First-principles data

r2SCAN with a full core hole gives the mean spectrum of 8 random O atoms in amorphous InGaZnO₄ (a-InGaZnO₄) (defect-free, quenched sample 2, 1 eV broadening, energy scale calibrated to ZnO's measured peak) (remark: such values missed their lab check; a learned potential made the glass) an E_onset (O K-edge, σ = 0.25 Mb) of 531.83 eV, an O K-edge XAS centroid (528–548 eV) of 538.34 eV, an O K-edge XAS peak position (1st of 2 peaks) of 533.5 eV and an O K-edge XAS peak position (peak 2 of 2) of 537.6 eV. HSE gives the F-for-O substitution in amorphous In-Zn oxide with 1 In to every 5 Zn (at an O site originally bonded to Zn at 1.93 Å, Zn at 1.99 Å, Zn at 2.04 Å, Zn at 2.07 Å, Fermi level at the conduction band minimum, against ½F2 and ½O2) (remark: a learned potential made the glass; not checked against measurements; one site in one model) a defect formation energy, q = +1 of -1.31 eV. RPBE-D3//r2SCAN+rVV10 predicts that aniline adsorbed on β-Si3N4(0001) with 6.0 NH2 and 6.0 NH per nm² (coverage 0.67 per nm², intact) (remark: not checked against measurements) has a binding energy to the surface (negative if bound) of -0.69 eV. ωB97M-V/C-PCM//B3LYP-D4 with no outer waters gives [Ni(H₂O)₆]²⁺(aq) + C₃H₃NS(aq) ⇌ [Ni(C₃H₃NS)(H₂O)₅]²⁺(aq) + H₂O (ligand, in any protonation state: thiazole) (remark: the same calculation in ωB97M-V/SMD missed its lab check) a log₁₀ K_bind (25 °C) of 3.5. r2SCAN-D4/SMD//B3LYP-D4 predicts that aqueous-phase Ge–Si bond scission in the SiGe model cluster Ge(SiH₃)(OH)₂-SiH₃ by H2O with the assistance of ethylenediamine (EDA) (3 further explicit waters, etchant at 1 mol/L, associative path) (remark: this method missed its lab check; in ωB97M-V/SMD it lies below a neighboring minimum, so is no barrier from that side) has a Gibbs free energy difference ΔG at 25 °C of transition state 1 (Ge-O formation accompanied by H transfer) with respect to the sum of the isolated reactants of 27.5 kJ/mol. HISS predicts that a-InGaZnO (In:Ga:Zn = 1:1:4) with one O atom replaced by N (at an O site originally bonded to Ga at 1.85 Å, Ga at 1.85 Å, Zn at 1.92 Å, Fermi level at the conduction band minimum, against ½N2 and ½O2) (remark: a learned potential made the glass; not checked against measurements, and a related check on crystals missed; a single hole may be bound too weakly; one site in one model) has a defect formation energy, q = 0 of 4.56 eV. PBEsol ΔSCF on r2SCAN+rVV10 geometries predicts that a surface Si atom (bonded to 3 Si, and to Nb of the adsorbate; 0.3 Å below the adsorbate-free surface's top heavy atom; one of 2 alike) beside reacted NbCl5 (split into Cl2Nb (on Si) and 3 × Cl (on Si)) on bare Si(100), with buckled dimers (p(2×2)) (coverage 0.85 per nm²) (remark: its lab check passed, but had no case like this; other products may be lower) has a Si 2p3/2 core-level binding energy (CLBE, from the surface's pre-adsorption vacuum level, aligned to one measured peak) of 104.01 eV and a Si 2p3/2 relative binding energy (substrate line set to zero) of -0.33 eV. CCSD(T)//PBE0-D3(BJ) gives the gas-phase reaction YCp3(NH2Me) → YCp3 + MeNH2 (remark: not checked against measurements) a bond dissociation energy at 298 K (as an enthalpy) of 85.6 kJ/mol. ωB97M-V//r2SCAN+rVV10 predicts that the reaction Si3H8(g) → Si2H5* + SiH3* (dissociative adsorption) at the two atoms of one dimer (bare Ge and bare Ge) on otherwise H-covered Si(001) with a (2×1) reconstruction (2.36 nm² cell) (remark: not checked against measurements) has an adsorption energy prior to reaction, negative for binding of -0.69 eV and a reaction energy ΔE, separated reactants → product of -2.51 eV. GGA-PBEsol predicts that wurtzite GaN with Mg on 25% of the cation sites and Si on 25% of the cation sites (stress-free, one quasi-random Ga24Mg12Si12N48 cell) (remark: not checked against measurements) has a static dielectric constant in the c-plane, strain-clamped of 9.95 and a static dielectric constant along c at fixed strain of 10.88. CCSD(T)//ωB97X-D3(BJ) predicts that the gas-phase dissociative electron attachment e⁻ + AsMe2(iPr) → AsMe2 + iPr⁻ (remark: not checked against measurements) has a thermochemical threshold at 0 K of 2.82 eV. r2SCAN ΔSCF on r2SCAN+rVV10 geometries predicts that an O atom (bonded to C and Hf, and to Si of the surface; O-C 1.43 Å, O-Hf 2.09 Å, O-surface Si 1.85 Å) of intact adsorbed Hf(OMe)4 on dehydrated a-SiO₂ (strained, exposed Si sites, 1.4 free OH nm⁻²) (coverage 0.69 per nm²) (remark: not checked against measurements; one small patch, and a learned potential made the glass; the surface is metastable, as it has a lower form; at best metastable, as a reacted form is lower) has an O 1s BE shift (ref. O bound to C and Hf in Hf(OMe)4 vapor) of 1.98 eV, an initial-state part of the O 1s shift (relative to O bonded to C and Hf in gaseous Hf(OMe)4) of 2.57 eV and a final-state (screening) part of the O 1s shift (relative to O bonded to C and Hf in gaseous Hf(OMe)4) of -0.59 eV. r²SCAN gives N on O's site in a stack of amorphous Al₂O₃ between TaN(001) electrodes (2.1 Å from the electrode's outer plane at interface 1, at a site bonded to 2 Al + 1 Ta, 8.0×10¹³ per cm²) (remark: one site in one model; only its sign was checked against measurements) an electron injection barrier shift (positive = EWF increase) of 0.28 eV. HSE06 ΔSCF predicts that a Si atom (bonded to 4 O at 1.58 to 1.67 Å; 1.5 Å from the defect's centre; 0.4 Å into the amorphous SiO2 from the interface) at an O vacancy (charge +2; 0.3 Å into the orthorhombic Hf0.5Zr0.5O2 from the interface) in a stack of orthorhombic Hf₀.₅Zr₀.₅O₂(100) film on an amorphous SiO₂ substrate (remark: atoms' shifts narrowly missed their lab check; one small model of the interface; the alloy is an ordered stand-in; includes a wider rearrangement of the stack; atoms move off their sites; the defect has rebonded away from its first site; the frozen core made Si's shifts 12% too large in test molecules) has a Si 2p binding energy shift relative to the average inside the defect-free amorphous SiO₂ of 0.10 eV. r²SCAN gives an In atom (bonded to 6 O; 3.23 Å from the defect) at interstitial H (charge +1; as a hydroxyl; nearest metals In at 2.6 Å, In at 2.7 Å, In at 2.9 Å, In at 3.0 Å and In at 3.2 Å) in amorphous In-Zn-O with In:Zn = 5:1 (remark: not checked against measurements; a learned potential made the glass; without the cell's charged background, about 0.2 eV higher per unit of positive charge; with the core hole its sign may differ) an initial-state In 1s core-level binding energy shift relative to the In average in the defect-free film of -0.21 eV and a defect-induced initial-state shift in the In 1s binding energy of the same atom of 0.19 eV. r2SCAN+rVV10 predicts that pristine m-HfO₂(1̄11) after substitution of S for 1.5 O/nm² (1.31 nm² cell) has an average Bader charge on added S atoms coordinated to 3 Hf of -1.22 e and a mean S-Hf bond distance for added S coordinated to 3 Hf of 2.602 Å. LAK on r2SCAN geometries gives an O atom (bonded to 3 Ga at 1.85 to 2.25 Å) in amorphous Ga₂O₃ (a-Ga₂O₃) (defect-free, quenched sample 1) (remark: such values missed their lab check; a learned potential made the glass) a ¹⁷O C_Q of 4.66 MHz. RPBE on rescaled rev-vdW-DF2 geometries predicts that outward diffusion of H at the Si-terminated IrSi(011) surface (axes b < a < c, the most weakly bound atom of an adsorbed layer of 10.2 H atoms/nm² (8 per cell), with the others left on the surface, from its most stable site up to 2.15 Å deep to that on the surface) (remark: not checked against measurements) has an Ea (overall, without ZPE) of 0.11 eV. rev-vdW-DF2//r2SCAN+rVV10 gives the reaction Sn(hfac)* + F* + Hhfac(g) → Sn(hfac)2* + HF(g) at a top Sn atom (originally bonded to 6 F) on SnF4(001) (1.65 nm² cell) (remark: not checked against measurements) a ΔE_rxn for the ligand-uptake step of 0.05 eV. PBE0-D3(BJ)/SMD//B3LYP-D4 gives the HF-assisted hydrolysis of the Si–Br bond in SiH₃-Br in aqueous solution (3 further explicit waters, etchant at 1 mol/L, an alternative to the lowest path found, associative path) (remark: this method missed its lab check) a ΔG‡ at 25 °C (maximum rise in G from the reactants or any prior minimum) of 39.8 kJ/mol. HISS + one-dimensional multiphonon theory with HSE06 coupling predicts that O on C's site in 4H-SiC [P63mc] (on the quasi-cubic site of C, net spin 1 μB at charge +1 and 0 μB at charge 0, in a metastable form at charge +1) (remark: such values missed their lab check badly, and real capture can be far faster) has a direct MPE hole capture cross section at 300 K (initial charge 0) of 1.4e-17 cm². RPBE//r2SCAN+rVV10 gives the reaction RuCpEt(CO)2 → C9H9O2Ru* + H* (by C-H scission; RuCpEt(CO)2 = dicarbonyl(cyclopentadienyl)(ethyl)ruthenium) on bare Cu(111) slab (0.88 nm² cell) (remark: r2SCAN+rVV10 missed its lab check on barriers; a lower path may exist) a reaction barrier from the adsorbed state of 2.35 eV and a transition-state energy relative to the separated reactants of 2.81 eV. ωB97M-V//ωB97X-D3(BJ) predicts that gaseous IrO2Cl2 (name: dichlorodioxoiridium) has a ΔE for cation relaxation from the neutral equilibrium structure of -0.28 eV and an energy change of the anion on relaxation from the neutral geometry of -1.37 eV. r2SCAN+rVV10 gives a slab model of the orthorhombic Pca21 Hf₀.₅Zr₀.₅O₂ (100) surface (free-standing, 8 cation layers) (polar axis c, Hf and Zr in alternate planes, with 2 H2O taken up on each face per 26 Å² cell) (remark: not checked against measurements) a mean metal–ligand bond distance ⟨d⟩ in metal layer 1 numbered from the positive polar face of 2.135 Å, a mean metal–ligand bond distance ⟨d⟩ in metal layer 2 numbered from the positive polar face of 2.137 Å, a mean metal–ligand bond distance ⟨d⟩ in metal layer 3 numbered from the positive polar face of 2.138 Å, a mean metal–ligand bond distance ⟨d⟩ in metal layer 4 numbered from the positive polar face of 2.138 Å, a mean metal–ligand bond distance ⟨d⟩ in metal layer 5 numbered from the positive polar face of 2.138 Å and a mean metal–ligand bond distance ⟨d⟩ in metal layer 6 numbered from the positive polar face of 2.138 Å.